Q: What does r²SCAN+rVV10 give for CuMgBeInTe4 (Pc, #7)?
A: The volume is 28.6 Å³/atom.

Q: What does r²SCAN+rVV10 give for CsSc10Hf4S24 (P2/m, #10)?
A: The volume is 25.8 Å³/atom.

Task: estimate the r²SCAN+D4 result for AlSiTe3 (P-31m).
Answer: volume 29.4 Å³/atom

Task: estimate the r²SCAN+rVV10 result for Cs4Bi2O5 (Cmcm).
Answer: volume 26.5 Å³/atom

Q: What does r²SCAN give for Pd5PbBi (I4/mmm, #139)?
A: The volume is 17.8 Å³/atom.

Task: estimate the PBEsol result for niobium diboride (NbB2) (P-3m1, #164).
Answer: volume 9.8 Å³/atom

Task: estimate the PBEsol result for Pt2AlGe (P21/c, #14).
Answer: volume 15.8 Å³/atom

Task: estimate the r²SCAN+rVV10 result for MgBe3Te2Se2 (Pmn21, #31).
Answer: volume 21.9 Å³/atom

Task: estimate the HSE06 result for luzonite-type In3GaAs4 (P-43m, #215).
Answer: volume 27.0 Å³/atom

Task: estimate the r²SCANh result for LiBaAgTe2 (I-4m2, #119).
Answer: volume 29.2 Å³/atom

Q: What does r²SCAN give for ThCu4Zn (P63mc)?
A: The volume is 15.4 Å³/atom.

Q: What does r²SCAN give for CoNiGa3 (P3m1, #156)?
A: The volume is 13.5 Å³/atom.